Calculations on the process AlHCl₂(g) + e⁻ → AlCl₂(g) + H⁺(g) + 2e⁻ with PBE0-D3(BJ)//ωB97X-D3(BJ) (remark: not checked against measurements) yield a thermodynamic threshold (T = 0 K) of 16.99 eV.

Calculations on the gas-phase dissociative ionization e⁻ + MoCp2Me → MoCpMe⁺ + Cp + 2 e⁻ with B2GP-PLYP-D3(BJ)//ωB97X-D3(BJ) (remark: not checked against measurements) yield a thermodynamic threshold (T = 0 K) of 10.62 eV.

Calculations on the gas-phase dissociative ionization e⁻ + BH(NMe2) → B(NMe2) + H⁺ + 2 e⁻ with PBE0-D3(BJ)//ωB97X-D3(BJ) (remark: not checked against measurements) yield a thermodynamic threshold (T = 0 K) of 16.77 eV.

Calculations on the gas-phase electron-impact dissociative ionization e + NbBr₂ → NbBr⁺ + Br + 2e with ωB97M-V//ωB97X-D3(BJ) (remark: not checked against measurements) yield a thermodynamic threshold (T = 0 K) of 11.36 eV.

Calculations on the gas-phase dissociative electron attachment e⁻ + CF3COMe → CF3 + CH3CO⁻ (parent molecule: 1,1,1-trifluoroacetone) with CCSD(T)//ωB97X-D3(BJ) (remark: not checked against measurements) yield a thermodynamic threshold (T = 0 K) of 3.20 eV.

With CCSD(T)//ωB97X-D3(BJ), we obtain for the gas-phase dissociative ionization e⁻ + Co(CO)(NO) → Co(CO)⁺ + NO + 2 e⁻ (remark: not checked against measurements; a large triples correction) a thermodynamic threshold (T = 0 K) of 9.01 eV.

With B2GP-PLYP-D3(BJ)//ωB97X-D3(BJ), we obtain for the gas-phase electron-impact dissociative ionization e + AlCl₂(NH₂) → AlCl(NH₂)⁺ + Cl + 2e (remark: not checked against measurements) a thermodynamic threshold (T = 0 K) of 12.31 eV.

Calculations on the gas-phase dissociative ionization e⁻ + Si(OH)(OEt) → Si(OH) + OEt⁺ (rearranged) + 2 e⁻ with CCSD(T)//ωB97X-D3(BJ) (remark: not checked against measurements) yield a thermodynamic threshold (T = 0 K) of 11.17 eV.